Compound; Space group; System; Method; Result
WMoPd4; P4/mmm; Nb substituting for W, 1 in 9; r²SCAN; "lattice constant a 2.756 Å; lattice constant c 11.88 Å; mean distance from the doped site to its 12 nearest neighbours 2.765 Å; change in volume per atom 0.253 %"
H3Sn2PCO3Cl2; P-1, triclinic; -; rVV10; "lattice constant a 4.752 Å; lattice constant b 6.005 Å; lattice constant c 13.74 Å"